compound & space group & system & theory & lowest zone-center optical phonon frequency (negative if imaginary) [cm⁻¹] \\
\hline
HfTi2In3 & P-3m1 & - & PBEsol & 58.43 \\
Ta3In & P4/mmm & -2.4% biaxial strain in the (100) plane & PET-MAD-S 1.6 (machine-learned potential) & 103.5 \\
LaCuO & P4/nmm & on the lattice of LaAuO & HSE06 & -40.34 \\
CaSF & C2/m & on the lattice of BaSF & PBEsol & -73.89 \\